Calculations on TiAl3-type NbGa3 with DFT (r2SCAN) yield a mean density of states in a window of roughly ±0.2 eV centred on EF of 0.133 states/eV per atom.
Calculations on AlBAs2 (space group R3m) with DFT-LDA yield a K0 of 94 GPa.
With DFT (PBE), we obtain for monoclinic tungstic oxide (space group P2_1/c) (-1% uniaxial strain parallel to [100]) a largest O–ligand distance in the first coordination shell of 1.982 Å and a mean ε_trans of 0.169 %.
Calculations on W3Fe2C (space group P4_132) with DFT (PBE) yield a cell parameter a of 6.749 Å.